First-principles data

With GGA-PBE, we obtain for monoclinic NbGeO4 [P2/c, No. 13] (remark: doubtful: it includes the strain energy of another functional's geometry) a ΔE_f of -2.05 eV/atom.
With PBE+D3(BJ), we obtain for hexagonal SrSnS3 [P6_3/mmc, No. 194] a ΔE_f of -1.02 eV/atom.
With rSCAN, we obtain for cubic Ta6AlSb [Pm-3, No. 200] a ΔE_f of -0.15 eV/atom.
With vdW-DF, we obtain for monoclinic Pd3PtGe2Si2 [Pm, No. 6] (remark: doubtful: it includes the strain energy of another functional's geometry) a ΔE_f of -0.28 eV/atom.
Calculations on orthorhombic Li2GaAlGe2 [Ima2, No. 46] with PET-OMat-S (machine-learned potential) yield a ΔE_f of -0.29 eV/atom.
With GGA-PBE, we obtain for Nb2WTiO8 [Pm] a ΔE_f of -2.49 eV/atom.
With MACE-MPA-0 (machine-learned potential), we obtain for trigonal AlB2P2Sb [P3m1, No. 156] a ΔE_f of 0.01 eV/atom.
With r2SCAN meta-GGA, we obtain for orthorhombic TaWN2 [Pmm2, No. 25] (remark: doubtful: it includes the strain energy of another functional's geometry) a ΔE_f of -0.78 eV/atom.
With SevenNet-0 (machine-learned potential), we obtain for tetragonal FeNi2 [I4/mmm, No. 139] a ΔE_f of 0.00 eV/atom.
Calculations on rhombohedral La2PbSnO6 [R-3, No. 148] with LAK (remark: doubtful: it includes the strain energy of another functional's geometry) yield a ΔE_f of -2.73 eV/atom.
Calculations on trigonal MgCd2Zn3Se6 [P31m, No. 157] with GGA-PBE (remark: doubtful: it includes the strain energy of another functional's geometry) yield a ΔE_f of -0.71 eV/atom.
With r2SCAN meta-GGA, we obtain for monoclinic WGeSiO6 [P2, No. 3] a ΔE_f of -2.06 eV/atom.
With GGA-PBE, we obtain for wolframite-type scandium orthotantalate a ΔE_f of -3.19 eV/atom.
Calculations on tetragonal Nb2Se8I [I422, No. 97] with GGA-PBEsol (remark: doubtful: it includes the strain energy of another functional's geometry) yield a ΔE_f of -0.60 eV/atom.
Calculations on orthorhombic Mn4Ga3Al [Pmmm, No. 47] with GGA-PBEsol yield a ΔE_f of -0.17 eV/atom.
With GGA-PBE, we obtain for monoclinic gadolinium indate [C2/m, No. 12] a ΔE_f of -2.44 eV/atom.
Calculations on Cd3O2Se [P-3m1] with LAK yield a ΔE_f of -1.00 eV/atom.
With GGA-PBEsol, we obtain for TaAgO3 [Pm-3m] (remark: doubtful) a ΔE_f of 0.35 eV/atom.
Calculations on hexagonal WNbS2Te2 [P-6m2, No. 187] with PBE+D3(BJ) yield a ΔE_f of -0.64 eV/atom.
Calculations on cubic KNaVF6 [F-43m, No. 216] with GGA-PBE yield a ΔE_f of -2.89 eV/atom.
With GGA-PBE, we obtain for cubic SrCdDySbO6 [F-43m, No. 216] a ΔE_f of -2.07 eV/atom.
Calculations on ZnTiRh2 [Fm-3m] with r2SCAN meta-GGA yield a ΔE_f of -0.86 eV/atom.
With PET-OMat-S (machine-learned potential), we obtain for monoclinic Fe2CoCu [P2/m, No. 10] a ΔE_f of 0.11 eV/atom.
With GGA-PBE, we obtain for W3MoO8 [Imm2] (remark: doubtful: it includes the strain energy of another functional's geometry) a ΔE_f of -1.94 eV/atom.